Relaxed structures from a DFT study of these cases:
- the reaction Mg(CH3COO)* + Cl* + CH3COOH(g) → Mg(CH3COO)2* + HCl(g) at a top Mg atom (originally bonded to 5 Cl) on MgCl2(10-14)
- the reaction Mg(CH3COO)2* → Mg vacancy + Mg(CH3COO)2(g) at a top Mg atom (originally bonded to 5 Cl) on MgCl2(10-14)
- the reaction Mg* + 2 Cl* → Mg vacancy + MgCl2(g) at a top Mg atom (originally bonded to 5 Cl) on MgCl2(10-14)
- the reaction Mg* + 2 Cl* + 2 CH3COOH(g) → Mg vacancy + Mg(CH3COO)2(g) + 2 HCl(g) at a top Mg atom (originally bonded to 5 Cl) on MgCl2(10-14)
- the etch reaction MgCl2(s) + 2 CH3COOH(g) → Mg(CH3COO)2(g) + 2 HCl(g) of bulk MgCl2 (R-3m)
- a top Mg atom (originally bonded to 5 Cl) carrying 1 CH3COO (the surface has 1 Cl fewer) on MgCl2(10-14)
- a top Mg atom (originally bonded to 5 Cl) carrying 2 CH3COO (the surface has 2 Cl fewer) on MgCl2(10-14)

They can include metastable forms and reference structures, such as a clean host or a free molecule. Learned potentials proposed many of the starting structures, and made any amorphous part.

A slab (C4Cl46H6Mg24O4), relaxed in r2SCAN+rVV10 with the first 18 atoms held:
84
Lattice="13.0282 0 0 -5.1109 11.9838 0 0 0 27.5" pbc="T T F"
Cl 9.892 1.832 6.002
Cl 6.869 3.83 6.003
Cl 3.846 5.826 6.003
Cl 0.823 7.823 6.002
Cl -2.2 9.82 6
Cl 7.805 11.818 6
Cl 5.068 1.102 6.438
Cl 2.045 3.099 6.439
Cl -0.978 5.096 6.438
Cl 9.027 7.093 6.437
Cl 6.004 9.091 6.437
Cl 2.981 11.088 6.437
Mg 7.574 1.609 6.532
Mg 4.551 3.606 6.533
Mg 1.528 5.603 6.533
Mg -1.496 7.6 6.531
Mg 8.51 9.597 6.531
Mg 5.486 11.595 6.531
Mg 4.949 0.925 8.91
Mg -1.088 4.917 8.93
Cl 6.475 6.522 8.948
Mg 8.929 6.936 8.915
Cl 3.459 8.5 8.943
Mg 5.907 8.94 8.91
Mg 2.879 10.925 8.908
Cl 2.483 0.509 9.005
Cl 7.426 1.386 8.953
Mg 1.91 2.927 8.95
Cl 4.384 3.374 8.963
Cl 9.49 4.515 8.963
Cl 1.382 5.379 8.964
Cl -1.632 7.38 8.953
Cl 8.375 9.394 8.959
Cl 0.427 10.487 8.952
Cl 5.353 11.384 8.957
Cl -0.518 2.51 9.058
Cl 4.911 0.823 11.408
Cl 9.965 1.974 11.421
Cl 6.936 3.983 11.36
Cl 3.943 5.955 11.402
Cl 8.856 6.844 11.432
Cl 0.937 7.931 11.407
Mg 3.397 8.398 11.445
Cl 5.842 8.839 11.431
Cl -2.09 9.901 11.427
Cl 2.827 10.807 11.416
Mg 2.462 0.399 11.516
Cl 1.846 2.828 11.522
Mg 9.409 4.408 11.48
Cl -1.176 4.881 11.459
Mg 6.415 6.419 11.456
Mg 0.373 10.391 11.462
Cl 13.003 0.008 11.628
Mg -0.633 2.462 11.665
O 11.913 2.449 13.659
Mg 6.785 3.637 13.759
Mg 3.849 5.711 13.814
Mg 0.806 7.713 13.816
Mg 9.869 1.776 13.866
Cl 6.289 6.218 13.936
Mg -2.196 9.675 13.852
Cl 2.562 0.136 13.952
Cl 7.464 1.38 13.972
Cl 9.206 4.252 13.972
Cl 3.31 8.226 13.954
Cl 0.319 10.166 13.952
Mg 7.87 11.703 14.031
Cl 1.526 5.487 14.316
O 5.849 11.797 14.298
Cl 4.491 3.481 14.377
Cl -1.502 7.445 14.392
Cl 8.521 9.469 14.514
C -0.529 2.383 14.82
O 0.104 1.368 15.161
H -0.981 4.431 15.27
C 10.548 0.022 15.509
O 10.028 1.123 15.793
C -0.726 3.507 15.78
H 4.921 10.09 16.207
H 11.469 3.222 16.431
H 0.16 3.627 16.399
H 6.584 10.52 16.532
C 5.567 10.915 16.519
H 5.277 11.264 17.505

A slab (C4Cl46H6Mg24O4), relaxed in r2SCAN+rVV10 with the first 18 atoms held:
84
Lattice="13.0282 0 0 -5.1109 11.9838 0 0 0 27.5" pbc="T T F"
Cl 9.892 1.832 6.002
Cl 6.869 3.83 6.003
Cl 3.846 5.826 6.003
Cl 0.823 7.823 6.002
Cl -2.2 9.82 6
Cl 7.805 11.818 6
Cl 5.068 1.102 6.438
Cl 2.045 3.099 6.439
Cl -0.978 5.096 6.438
Cl 9.027 7.093 6.437
Cl 6.004 9.091 6.437
Cl 2.981 11.088 6.437
Mg 7.574 1.609 6.532
Mg 4.551 3.606 6.533
Mg 1.528 5.603 6.533
Mg -1.496 7.6 6.531
Mg 8.51 9.597 6.531
Mg 5.486 11.595 6.531
Mg 4.967 0.939 8.909
Mg 1.925 2.922 8.911
Mg 8.917 6.914 8.929
Cl 3.452 8.52 8.948
Mg 5.906 8.933 8.915
Cl 0.436 10.498 8.943
Mg 2.884 10.937 8.911
Cl 2.515 0.501 8.952
Cl 7.441 1.398 8.958
Cl -0.54 2.506 9.005
Cl 4.403 3.383 8.954
Mg -1.114 4.925 8.95
Cl 1.361 5.371 8.963
Cl 6.467 6.512 8.963
Cl -1.642 7.376 8.963
Cl 8.373 9.378 8.953
Cl 5.351 11.391 8.959
Cl 9.487 4.507 9.057
Cl 4.915 0.821 11.417
Cl 1.888 2.82 11.408
Cl 6.942 3.971 11.422
Cl 3.913 5.981 11.36
Cl 0.92 7.952 11.403
Cl 5.834 8.841 11.432
Cl -2.086 9.928 11.407
Mg 0.374 10.395 11.445
Cl 2.818 10.836 11.431
Cl 7.916 11.898 11.428
Mg 2.461 0.405 11.462
Mg -0.561 2.397 11.515
Cl -1.178 4.826 11.522
Mg 6.386 6.406 11.48
Cl 8.829 6.879 11.458
Mg 3.392 8.417 11.456
Cl 9.98 2.005 11.629
Mg 9.373 4.459 11.665
O 8.889 4.449 13.659
Mg 3.763 5.634 13.759
Mg 0.826 7.708 13.815
Mg -2.216 9.71 13.817
Mg 6.847 3.772 13.867
Cl 3.266 8.216 13.936
Mg 7.81 11.671 13.853
Cl 2.407 0.18 13.952
Mg 9.96 1.717 14.033
Cl -0.461 2.133 13.952
Cl 4.442 3.378 13.972
Cl 6.183 6.249 13.972
Cl 0.287 10.223 13.954
O 7.94 1.81 14.3
Cl -1.496 7.485 14.317
Cl 1.469 5.478 14.378
Cl 8.505 9.442 14.392
Cl 5.499 11.466 14.516
C 9.476 4.383 14.82
O 10.111 3.368 15.16
H 9.021 6.43 15.27
C 7.526 2.019 15.51
O 7.005 3.12 15.793
C 9.277 5.506 15.78
H 7.009 0.106 16.214
H 8.446 5.22 16.431
H 10.163 5.628 16.398
H 8.674 0.534 16.534
C 7.657 0.93 16.522
H 7.37 1.281 17.508

A slab (C4Cl46H6Mg24O4), relaxed in r2SCAN+rVV10 with the first 18 atoms held:
84
Lattice="13.0282 0 0 -5.1109 11.9838 0 0 0 27.5" pbc="T T F"
Cl 9.892 1.832 6.002
Cl 6.869 3.83 6.003
Cl 3.846 5.826 6.003
Cl 0.823 7.823 6.002
Cl -2.2 9.82 6
Cl 7.805 11.818 6
Cl 5.068 1.102 6.438
Cl 2.045 3.099 6.439
Cl -0.978 5.096 6.438
Cl 9.027 7.093 6.437
Cl 6.004 9.091 6.437
Cl 2.981 11.088 6.437
Mg 7.574 1.609 6.532
Mg 4.551 3.606 6.533
Mg 1.528 5.603 6.533
Mg -1.496 7.6 6.531
Mg 8.51 9.597 6.531
Mg 5.486 11.595 6.531
Mg 4.953 0.934 8.92
Mg 1.943 2.927 8.914
Cl 4.421 3.385 8.943
Mg -1.1 4.944 8.949
Cl 6.465 6.507 8.941
Mg 8.919 6.908 8.925
Mg 5.903 8.937 8.903
Mg 2.873 10.93 8.909
Cl 2.503 0.499 8.994
Cl 7.436 1.39 8.961
Cl 1.38 5.391 8.957
Cl -1.647 7.392 8.954
Cl 3.448 8.508 8.951
Cl 8.369 9.379 8.958
Cl 0.416 10.498 8.954
Cl 5.348 11.39 8.961
Cl -0.509 2.541 9.088
Cl 9.497 4.49 9.053
Cl 4.91 0.828 11.446
Cl 2.019 2.867 11.394
Cl 6.93 3.953 11.372
Cl 3.922 5.964 11.413
Mg 6.393 6.404 11.44
Cl 8.827 6.847 11.448
Cl 0.914 7.955 11.43
Cl 5.842 8.827 11.409
Cl -2.114 9.941 11.447
Cl 2.801 10.835 11.413
Mg 2.447 0.425 11.537
Cl -1.185 4.961 11.491
Mg 3.387 8.424 11.455
Mg 0.359 10.403 11.462
Cl 12.997 0.055 11.578
Mg -0.452 2.589 11.633
Mg 9.402 4.413 11.644
Cl 10.134 2.025 11.768
O -0.034 2.869 13.553
O 8.868 4.414 13.642
Mg 6.848 3.77 13.761
Mg 3.799 5.735 13.829
Mg 0.817 7.773 13.85
Cl 6.259 6.265 13.944
Cl 3.283 8.235 13.93
Mg -2.229 9.728 13.86
Mg 7.479 11.367 13.888
Cl 2.327 0.156 14.014
Cl 0.273 10.239 13.965
Cl 5.133 11.05 14.13
Mg 10.071 1.45 14.167
Cl 4.517 3.505 14.334
Cl -1.502 7.5 14.391
Cl 1.511 5.582 14.498
Cl 8.496 9.317 14.457
Cl 7.659 1.674 14.568
C -0.129 2.209 14.594
O 12.119 1.169 14.655
C 9.573 4.277 14.722
O 10.339 3.313 14.896
H 9.032 6.234 15.421
H 1.629 2.907 15.561
C 0.621 2.592 15.823
C 9.36 5.275 15.814
H 0.114 3.453 16.266
H 10.261 5.381 16.413
H 0.637 1.774 16.539
H 8.573 4.877 16.465

A slab (C4Cl46H6Mg24O4), relaxed in r2SCAN+rVV10 with the first 18 atoms held:
84
Lattice="13.0282 0 0 -5.1109 11.9838 0 0 0 27.5" pbc="T T F"
Cl 9.892 1.832 6.002
Cl 6.869 3.83 6.003
Cl 3.846 5.826 6.003
Cl 0.823 7.823 6.002
Cl -2.2 9.82 6
Cl 7.805 11.818 6
Cl 5.068 1.102 6.438
Cl 2.045 3.099 6.439
Cl -0.978 5.096 6.438
Cl 9.027 7.093 6.437
Cl 6.004 9.091 6.437
Cl 2.981 11.088 6.437
Mg 7.574 1.609 6.532
Mg 4.551 3.606 6.533
Mg 1.528 5.603 6.533
Mg -1.496 7.6 6.531
Mg 8.51 9.597 6.531
Mg 5.486 11.595 6.531
Mg 4.967 0.939 8.908
Mg 1.925 2.922 8.911
Mg 8.916 6.915 8.929
Cl 3.452 8.52 8.947
Mg 5.906 8.934 8.915
Cl 0.436 10.498 8.943
Mg 2.884 10.937 8.91
Cl 2.515 0.5 8.951
Cl 7.441 1.398 8.958
Cl -0.54 2.506 9.006
Cl 4.403 3.383 8.953
Mg -1.114 4.925 8.95
Cl 1.361 5.372 8.963
Cl 6.467 6.513 8.962
Cl -1.642 7.376 8.962
Cl 8.373 9.378 8.953
Cl 5.352 11.392 8.959
Cl 9.487 4.507 9.058
Cl 4.915 0.821 11.417
Cl 1.888 2.82 11.408
Cl 6.942 3.972 11.421
Cl 3.913 5.98 11.359
Cl 0.92 7.952 11.401
Cl 5.833 8.841 11.431
Cl -2.085 9.928 11.405
Mg 0.375 10.395 11.446
Cl 2.819 10.836 11.431
Cl 7.916 11.898 11.428
Mg 2.462 0.404 11.461
Mg -0.561 2.396 11.517
Cl -1.178 4.826 11.523
Mg 6.386 6.407 11.479
Cl 8.829 6.88 11.458
Mg 3.392 8.416 11.455
Cl 9.98 2.005 11.631
Mg 9.372 4.46 11.665
O 8.888 4.451 13.659
Mg 3.762 5.634 13.758
Mg 0.824 7.705 13.812
Mg -2.218 9.707 13.814
Mg 6.847 3.78 13.867
Cl 3.265 8.213 13.934
Mg 7.811 11.672 13.852
Cl 2.408 0.178 13.951
Mg 9.959 1.717 14.034
Cl -0.458 2.133 13.953
Cl 4.443 3.379 13.972
Cl 6.182 6.252 13.972
Cl 0.286 10.22 13.954
O 7.938 1.809 14.3
Cl -1.499 7.481 14.313
Cl 1.468 5.476 14.377
Cl 8.503 9.442 14.391
Cl 5.5 11.467 14.518
C 9.476 4.384 14.819
O 10.112 3.37 15.156
H 9.023 6.43 15.274
C 7.518 2.019 15.507
O 7.008 3.124 15.791
C 9.276 5.505 15.782
H 6.89 0.156 16.235
H 8.442 5.219 16.429
H 10.161 5.624 16.403
H 8.598 0.443 16.478
C 7.618 0.922 16.514
H 7.397 1.288 17.512
